{"compound": "AlIrRhHf", "space_group": "F4̄3m", "method": "DFT-r2SCAN", "absorption of a small sphere in water (400 to 700 nm) [μm²/μm³]": 13, "absorption of a small sphere in water (700 to 1350 nm) [μm²/μm³]": 7.6}
{"compound": "Zn₃CaBa", "space_group": "Cmcm", "method": "DFT-r2SCAN", "bulk modulus [GPa]": 32}
{"compound": "Pd₇AsP₂", "space_group": "I4/mmm", "method": "DFT-r2SCAN", "absorption of a small sphere in water (400 to 700 nm) [μm²/μm³]": 19, "absorption of a small sphere in water (700 to 1350 nm) [μm²/μm³]": 5.2}
{"compound": "Y₂La₃CaSe₆", "space_group": "C2/m", "method": "r2SCAN+rVV10", "formation energy [eV/atom]": -2.19}
{"compound": "PaBiNaS₄", "space_group": "Imma", "method": "r2SCAN+rVV10", "energy above hull [meV/atom]": 80, "cohesive energy [eV/atom]": 4.54, "density [g/cm³]": 5.01, "formation energy with spin-orbit coupling [eV/atom]": -1.224}
{"compound": "Al₂CaSi₆O₁₆", "space_group": "P1", "method": "DFT-r2SCAN", "mean Bader charge (Ca) [e]": 1.67, "mean Bader charge (Al) [e]": 2.58, "mean Bader charge (Si) [e]": 3.35, "mean Bader charge (O) [e]": -1.68}
{"compound": "ZnPt₄Mn₃", "space_group": "Pmmm", "method": "DFT-r2SCAN", "states at the Fermi level per eV per atom of its element (Mn 3d)": 0.091, "states at the Fermi level per eV per atom of its element (Pt 5d)": 0.087, "states at the Fermi level per eV per atom of its element (Zn 3d)": 0.008}
{"compound": "Sc₃PdNa₃O₈", "space_group": "R3̄m", "method": "DFT-r2SCAN", "electron mass (in the ab plane) [m_e]": 0.88, "electron mass (along c) [m_e]": 1.9}
{"compound": "Sn₂PuTlBr₈", "space_group": "P2/m", "method": "r2SCAN+rVV10", "site moments (Pu) [μB]": 4.81}
{"compound": "RuLaGeN", "space_group": "P4/nmm", "method": "DFT-r2SCAN", "shear modulus [GPa]": 57.5, "Young's modulus [GPa]": 152, "Poisson ratio": 0.32, "density [g/cm³]": 7.78, "hydrostatic bulk modulus [GPa]": 139, "universal anisotropy index": 0.30}
{"compound": "SnPdEu", "space_group": "Pnma", "method": "DFT-r2SCAN", "field gradient Vzz (Eu) [×10²¹ V/m²]": 5.99, "field gradient's asymmetry (Eu)": 0.29, "quadrupole coupling size (Eu) [MHz]": 131, "highest NQR line (Eu) [MHz]": 38.6, "field gradient Vzz (Pd) [×10²¹ V/m²]": 7.83, "field gradient's asymmetry (Pd)": 0.24}
{"compound": "Y3SnS2", "space_group": "Immm", "method": "DFT-r2SCAN", "permittivity at 633 nm (ε1)": 5.2, "permittivity at 633 nm (ε2)": 8.6}
{"compound": "Ca2NiCu3Ge4", "space_group": "P-4m2", "method": "DFT-r2SCAN", "remark": "metallic, and in good metals electrons carry most of the heat", "bulk over shear modulus": 2.81, "longitudinal sound speed [km/s]": 4.70, "transverse sound speed [km/s]": 2.31, "mean sound speed [km/s]": 2.59, "Debye temperature [K]": 300, "minimum lattice thermal conductivity [W/(m K)]": 0.78}
{"compound": "AuPdLaSi₂", "space_group": "I4̄m2", "method": "DFT-r2SCAN", "reflectance (450 nm) [%]": 47, "reflectance (550 nm) [%]": 46, "reflectance (633 nm) [%]": 48, "reflectance (650 nm) [%]": 48}
{"compound": "Zn₂AuY₃", "space_group": "P4/mmm", "method": "DFT-r2SCAN", "field gradient Vzz (Zn) [×10²¹ V/m²]": 0.76, "field gradient's asymmetry (Zn)": 0.00, "quadrupole coupling size (Zn) [MHz]": 2.23, "highest NQR line (Zn) [MHz]": 0.670}
{"compound": "K2Li2P2O7", "space_group": "C2/c", "method": "DFT-r2SCAN", "quadrupole coupling size (Li) [MHz]": 0.092, "highest NQR line (Li) [MHz]": 0.046, "field gradient Vzz (P) [×10²¹ V/m²]": 6.59, "field gradient's asymmetry (P)": 0.12}